DFT results

crystal; case; theory; remark; result
O-deficient t-Hf0.5Zr0.5O2 (P42/nmc) with 1.56% of O sites vacant and uncompensated; film constrained in plane to the (001) net of the polar phase, biaxially strained by -2%, own lowest-energy orientation, alloy modeled by one Hf16Zr16O63 SQS; DFT-LDA; "the same calculation in r2SCAN+rVV10 missed its lab check; functionals disagree widely"; "mean strain-clamped static permittivity, electronic plus ionic 46.3; mechanically clamped static dielectric constant in the film's thickness direction, with the fourfold axis in that direction 19.0; lowest principal low-frequency permittivity at constant strain, electronic plus ionic 19.0; intermediate principal static dielectric constant (strain-clamped) 52.6; ε_max^S (static, largest principal value) 67.3"
amorphous In2O3 with one O atom replaced by N; O site, d(O–In) = 2.10, 2.18, 2.21, 2.22 Å in the pristine structure; HISS; "a learned potential made the glass; not checked against measurements, and a related check on crystals missed; a single hole may be bound too weakly; one site in one model"; effective electron correlation energy (U) -0.34 eV